| crystal | space group | system | method | remark | result |
|---|---|---|---|---|---|
| AlCuCoIr | - | (110) slab, thickness ~8 Å, Ru replacing the outermost Al atoms | HSE03 | - | net magnetic moment 0.84 μB per atom |
| FeAsO4(100) surface | Pmn2_1, No. 31 | d_slab = 8.7 Å | HSE06 | not the ground state | net magnetic moment 0.83 μB per atom |
| ZnNiBe6(11-20) surface | R-3m, No. 166 | d_slab = 3.7 Å | r2SCAN | - | surface energy 1.74 J/m² |
| Pd2Si | P31m, No. 157 | manganese substitutional on palladium (11-fold site), 1 out of 18 | r2SCAN | - | substitution energy 0.54 eV |
| Ca2AuNi3Ge4 | P-4m2 | neutral Ge-on-Ni antisite (4-fold site), 30-atom cell, from the pure elements | PET-OMat-S (machine-learned potential) | - | formation energy 0.14 eV |
| ordered Ge0.5Si5.5C | R3m, No. 160 | oxygen substitutional on carbon (site 1 of 2), 1 out of 6 | BEEF-vdW | doubtful: it includes the strain energy of another functional's geometry | substitution energy -4.07 eV |
| GaInPSb(11-20) surface | P3m1, No. 156 | d_slab = 6.3 Å | LDA | - | electron affinity 4.86 eV |
| HfSeH2 | R3m | neutral H vacancy (site 1 of 2), 32-atom cell | BLYP | doubtful | net spin moment of the cell 0.376 μB; largest spin moment on one atom 0.054 μB |
| Ga6InSb7 | Cm, No. 8 | neutral vacancy on the antimony sublattice (site 7 of 7), 42-atom cell, μi = μi(pure element) | r2SCAN | doubtful | formation energy 3.21 eV |
| TiV2C2 | Immm | - | PBEsol | - | elastic Debye temperature 788.3 K |
| ordered ScTe0.5Se0.5(11-20) surface | P6_3/mmc, No. 194 | d_slab = 7.8 Å | HSE06 | - | density of states within about 0.4 eV of the Fermi level 0.536 states/eV per atom |
| SnGe2SeTe2(010) surface | Cm, No. 8 | d_slab = 4.2 Å | PBEsol | - | electron affinity 4.00 eV |
| Zr3HfS7Se | P3m1, No. 156 | neutral vacancy on the sulfur sublattice (site 1 of 7), supercell of 36 atoms | TASK | - | net spin moment of the cell 1.928 μB; largest spin moment on one atom 0.426 μB |
| TiNiGe | P31m | neutral Ge vacancy (next to 3 Ni and 6 Ti), 27-atom cell | PBEsol | - | density of states within about 0.4 eV of the Fermi level 0.829 states/eV per atom |
| Co2MnSi | P4/mmm, No. 123 | neutral vacancy on the silicon sublattice, 32-atom cell, μi = μi(pure element) | PET-OMat-S (machine-learned potential) | - | formation energy 3.03 eV |
| ZnPdBaSb2 | Cmme, No. 67 | - | HISS | - | density of states within about 0.4 eV of the Fermi level 0.203 states/eV per atom |
| Al2Ga5In3As2Sb8 | Pm, No. 6 | - | r2SCAN | - | volume 29.6 Å³ per atom |
| GaTi3N(100) surface | P4/mbm, No. 127 | d_slab = 8.5 Å | LDA | doubtful: it includes the strain energy of another functional's geometry | surface energy 2.51 J/m² |
| Zn4CdMgS6 | R3m, No. 160 | neutral vacancy on the cadmium sublattice, supercell of 48 atoms | HSE06 | - | computed widest gap near the Fermi level 2.887 eV; computed gap between filled and empty levels 0.000 eV |
| In2ZnS4 | P-42m, No. 111 | - | BLYP | doubtful: it includes the strain energy of another functional's geometry | formation energy -0.62 eV per atom |
| Ba2LuScAu2Te6 | C2/m | - | r2SCAN | doubtful | mean electronic relative permittivity 9.463; long-wavelength refractive index (mean over directions) 3.076 |
| AlRhRuSi(110) surface | F-43m, No. 216 | d_slab = 6.2 Å | HSE06 | - | work function 4.74 eV |
| MgIr2O6 | P42/mnm | (001) surface, 13.9 Å film | LDA | - | work function 6.06 eV |
| Si7GeSn6 | Imm2 | neutral Sn vacancy (site 5 of 6), 28-atom cell, from the pure elements | r2SCAN+SOC | doubtful: it includes the strain energy of another functional's geometry | formation energy 1.67 eV |